Calculated properties

Crystal; Space group; Case; Functional; Remark; Result
AlCl3* + NiCl2* → AlCl4* + NiCl* on Ni2Al3(10-11) (Al termination); -; -; rev-vdW-DF2; this method missed its lab check; activation barrier from the separately adsorbed reactants 1.09 eV
hydrogen transfer from adsorbed Ta(CH3O)4(NH) to the N-terminated ε-TaN(10-11) surface to form adsorbed Ta(CH3O)4N; -; -; RPBE//rev-vdW-DF2; this method puts whole depositions too far uphill; reaction energy (each species adsorbed separately) -1.15 eV
Co(CH3N(CH2)CH2CH2N(CH3)CH3)Cl2 adsorbed on Co/Si-terminated CoSi2(110); -; -; rev-vdW-DF2; some starts fell apart, so it may be short-lived; "net Bader charge on the adsorbate -1.40 e; work function change on adsorption (one adsorbate per 1.62 nm²) -1.04 eV; highest harmonic wavenumber of the adsorbate 3062 cm-1"
MgZn7Se8; F-43m; interstitial As, an ordered alloy, with the pure elements as reservoirs; rev-vdW-DF2 with HSE06 band edges; "a lower state may be missing; not checked against measurements"; "formation energy with Fermi level in mid gap 3.14 eV; most stable charge with Fermi level in mid gap 1 e"
diffusion of Cl along the fcc Rh Σ5 (210)[001] symmetric tilt GB; -; -; RPBE; the same calculation in r2SCAN missed its lab check; "energy of the substitutional Cl above the most stable state of Cl there 0.00 eV; energy of the pair of substitutional Cl and a vacancy on Rh sites above the most stable state of Cl there 0.24 eV; energy of the Cl interstitial or interstitialcy above the most stable state of Cl there 0.60 eV"
ZrSSe on PtSe2 with the S plane at the interface (S-Zr-Se upward), AbC AbC stacking; -; stacking notation starts at the bottom, capitals mark anions, common in-plane lattice imposed on the layers; optB86b-vdW; "not checked against measurements; sensitive to the choice of valence shells"; interlayer spacing between the facing atomic planes 2.882 Å
Co; No. 194; helium at an interstitial site (He_i), FM, other low-energy site, He–Co CN = 4, distance to nearest ideal Co site = 1.39 Å; RPBE; rough, from a coarse k-mesh; relaxation volume 9.1 Å³
solid Ga2(C11H23NO3)2(Me)2 (C11H23NO3 has SMILES COCCN(CC(C)(C)[O-])CC(C)(C)[O-]); -; P-1 molecular crystal, 1 f.u. per primitive unit cell, hypothetical packing using the Al analogue as template; r2SCAN-D4//rev-vdW-DF2; "the same calculation in rev-vdW-DF2 missed its lab check on differences between like compounds; melting and decomposition are ignored; this method overstates metal-organics' vapor pressures, on average over tenfold"; "log10 of the vapor pressure in Pa (25 °C) -8.8; log10 of the vapor pressure in Pa (175 °C) 0.9; log10 of the vapor pressure in Pa (225 °C) 2.8; log10 of the vapor pressure in Pa (275 °C) 4.4; sublimation temperature at a vapor pressure of 1 Torr 478 K"
Sb diffusion along the (10-11)[1-210] symmetric tilt grain boundary in hcp Ru; -; -; PBEsol; the same calculation in r2SCAN missed its lab check; "activation energy including any defect formation (along [1-210]) 3.72 eV; activation energy including any defect formation (along [10-1-2]) 4.45 eV; activation energy in the easiest direction minus the bulk's -1.29 eV; activation energy in the easiest direction minus the bulk's, plus the segregation energy -1.62 eV"
oxygen-substituted layered hexagonal Al0.75Sc0.25N, held flat, with O on 6.25% of anion sites and charge-compensating vacancies on 2.08% of cation sites; -; on a wurtzite-phase (0001) template at +1% epitaxial strain, single quasirandom Al35Sc12N45O3 supercell; r2SCAN+rVV10; -; "effective coordination number of Al 3.7; mean bond length of Al 1.871 Å; effective coordination number of Sc 4.5; mean bond length of Sc 2.049 Å; effective coordination number of N 3.8; mean bond length of N 1.909 Å"
Si(100)-(2×1), with one H on each dimer atom; -; "etch step (*Si)2(*SiH)CH + F2(g) → (*Si)(*SiH)CHF + *SiF (F2 breaking the C-Si back bond; C in place of the reacting Si atom), 1.18 nm² cell"; HSE06-D3(BJ)//r2SCAN+rVV10; not checked against measurements; "reaction energy (from the separated reactants to the product) -4.80 eV; reaction energy (from the separated reactants to the product, at the best site found) -5.02 eV"
Rh1 Si1; No. 62; silver at an interstitial site (Ag_i); RPBE on r2SCAN geometries; "not checked against measurements; it pushes an atom of Rh off its site"; solution energy (against bulk Ag) 3.80 eV
one adsorbed Ir atom on an Nb(110) substrate; -; -; r2SCAN+rVV10; this method missed its lab check on barriers; hopping diffusion barrier in the easiest direction 0.601 eV
the first transition state in the aqueous cleavage of the Si-N bond of Si(NH2)(OH)2-NHSiH3 (a cluster model of silicon nitride) by HO2⁻ (keeping its O-O bond); -; "3 further explicit waters, etchant at 1 mol/L, associative path; at this point: Si-O forms"; ωB97M-V/SMD//B3LYP-D4; -; "Si-N Wiberg bond order (bond to the leaving group) 0.73; intrinsic atomic orbital charge on the central Si 1.81 e; intrinsic atomic orbital charge on the leaving N -1.19 e; Si-O Wiberg bond order (forming bond) 0.16"
amorphous oxide of In and Ga in the atomic ratio 2:1; -; "In atom (bonded to 6 O; to 5 O without the defect; 3.99 Å from the defect) at interstitial H (charge -1; as H on metal; nearest metals In at 1.8 Å, In at 2.0 Å, Ga at 2.4 Å, Ga at 3.3 Å and Ga at 3.6 Å)"; r2SCAN; "not checked against measurements; a learned potential made the glass; usually not the lowest form at this charge; without the cell's charged background, about 0.2 eV higher per unit of positive charge; with the core hole its sign may differ"; "initial-state In 1s binding-energy shift (relative to its element's mean in the defect-free film) 0.27 eV; initial-state In 1s binding-energy shift (relative to the same atom without the defect) -0.13 eV"
clean InAs(001)-(2×4)β2; -; "reaction GaCl3(g) → GaCl2* + Cl* (dissociative adsorption; GaCl2 goes to the As atom and Cl to the In atom) at a threefold atom at the trench's edge and the dimer atom that it bears (bare In and bare As), 2.96 nm² surface cell"; r2SCAN+rVV10; "this method missed its lab check on barriers; a lower path may exist"; "activation barrier (from the adsorbed state) 0.63 eV; transition-state energy (relative to the separated reactants) -1.13 eV; reverse barrier 0.03 eV"